Simulation summary

Calculations on an O atom (neighbours Ga at 1.96 Å (which has 5 O), Zn at 2.08 Å (5 O), In at 2.15 Å (6 O), In at 2.18 Å (5 O)) in a-In–Ga–Zn–O with cation ratio In:Ga:Zn = 1:1:2 (defect-free, melt-quenched sample 7, broadened by 1 eV, energy scale aligned to the experimental peak of ZnO) with LAK with a full core hole on r2SCAN geometries (remark: not checked against measurements; a learned potential made the glass) yield a X-ray absorption cross-section σ at O K-edge peak 1 of 2 of 0.96 Mb and an oxygen K-edge photoabsorption cross section at peak 2 of 2 of 0.80 Mb. With r2SCAN with a full core hole, we obtain for an O atom (neighbours Ga at 1.82 Å (which has 4 O), Zn at 1.95 Å (4 O), In at 2.09 Å (3 O); 2.6 Å from the defect) at an O vacancy (charge 0; the missing O was bonded to 1 In and 3 Zn; nearest metals In at 1.4 Å, Zn at 1.7 Å, Zn at 2.1 Å, Zn at 2.4 Å and Ga at 3.7 Å) in amorphous InGaZnO4 (cooled at 270 K/ps) (1 eV broadening, energy scale calibrated to ZnO's measured peak) (remark: not checked against measurements; a learned potential made the glass) a X-ray absorption cross-section σ at O K-edge peak 1 of 2 of 1.05 Mb and an oxygen K-edge photoabsorption cross section at peak 2 of 2 of 0.45 Mb. Calculations on aqueous [Sn(H3SiO4)(OH)4(H2O)]⁻ (octahedral, singlet, ligand bound by 1 O, protonated at O ×3; ligand, in any protonation state: silicate) with ωB97M-V/SMD//B3LYP-D4 with no outer waters yield a HOMO eigenvalue of -10.438 eV, a LUMO level (possibly a diffuse orbital) of 0.375 eV, a continuum solvation energy of -328.4 kJ/mol and a μ about the COM of 7.77 D. With RPBE on r2SCAN geometries, we obtain for Au migration by the vacancy mechanism in NbB2 (P6/mmm) (on Nb's site, paired with a vacancy of Nb) (remark: not checked against measurements; activation energies built on it missed their lab check) a migration barrier within the (001) plane of 5.51 eV, an upper-bound activation energy for migration in three dimensions of 7.65 eV and a highest saddle-point energy for solute jumps, relative to the most stable solute–vacancy pair of 5.51 eV. Calculations on the Si-N hydrolysis step in acidic wet etching of SiCN (modeled by the SiF₃-NHSi(CH₃)₃ cluster) with aqueous H₃O⁺ (3 additional explicit water molecules, 1 M etchant, associative mechanism) with ωB97M-V/SMD//B3LYP-D4 (remark: this method missed its lab check; in ωB97M-V/SMD it lies below a neighboring minimum, so is no barrier from that side; probably too high, as the hydronium must stay beside the bond) yield a Gibbs free energy of the first transition state (Si-O bond formation) relative to the separated reactants at 25 °C of 49.0 kJ/mol and a G_rel of the 2nd TS (H transfer, 25 °C, reference: reactants at infinite separation) of 49.0 kJ/mol. Calculations on the reaction Zr(NH2)2* + 2 F* → ZrF2(NH2)2(g) at the added Zr atom (originally bonded to 6 F) on β-ZrF₄(100) carrying one extra ZrF₄ formula unit (1.54 nm² surface cell) with HSE06-D3(BJ)//r2SCAN+rVV10 (remark: not checked against measurements; a state may be metastable) yield an E_des(etch product) of 2.69 eV. With r2SCAN + Landauer transport, we obtain for Sc solutes at the coherent Σ3 (112) twin, tilt axis [11̄0], in bcc Mo (replacing Mo, 1.37 solute atoms per nm²) (remark: this method missed its lab check on pure metals' clean boundaries; the solute hardly binds there; the solute's site lies off the boundary plane; may not be converged) a ΔRA relative to the clean boundary of 0.102 fΩ m², an area-specific resistance of 0.763 fΩ m², an average reflection probability R of 47.8 % and an area-normalized Landauer conductance of 0.6267 ×10¹⁵ S/m². Calculations on an O atom (bonded to 3 In and 1 Zn; 2.99 Å from the defect) at an O vacancy holding two H (charge 0; as two H on metals; the missing O was bonded to 2 In and 2 Zn; nearest metals Zn at 2.0 Å, In at 2.1 Å, Zn at 2.5 Å, In at 2.7 Å and In at 3.4 Å) in a-InZnO (In:Zn = 1:1) with LAK on r2SCAN geometries (remark: such values missed their lab check; a learned potential made the glass; the structure isn't a minimum in HSE06) yield a C_Q (e²qQ/h) of ¹⁷O of 3.29 MHz.